| Formula | System | Theory | Remark | Activation barrier from the adsorbed reactant [eV] |
|---|---|---|---|---|
| the reaction Ru(C6H6)(chd)* → Ru(C6H6)* + chd* on Al-terminated RuAl(100) precovered with 6.2 CH3 per nm² | 1.61 nm² cell, chd: 1,3-cyclohexadiene | RPBE//rev-vdW-DF2 | the path may rise further; only an estimate, as no saddle converged; further bonds break past the saddle; the reactant is unbound in this method, so this means little | 5.75 |
| reaction TiCp2* → Ti(Cp)* + (Cp)* on Si-terminated TiSi(210) (axes b < c < a) | - | rev-vdW-DF2 | this method missed its lab check; the surface itself rearranges; DFT didn't follow the whole path | 0.75 |
| the reaction Ru(CH2CHCHCH2)(PhEt)* → Ru(CH2CHCHCH2)* + PhEt* on Ru(0001) precovered with 1.3 PhEt per nm² | 1.59 nm² cell, PhEt: ethylbenzene | rev-vdW-DF2 | this method missed its lab check on clean surfaces' barriers; an adsorbate's ring lies on the surface, and has nearly left its metal; an earlier saddle may be higher | 0.10 |
| the reaction CH3O* → HCHO* + H* on Al-terminated NiAl(100) | - | RPBE//rev-vdW-DF2 | - | 1.41 |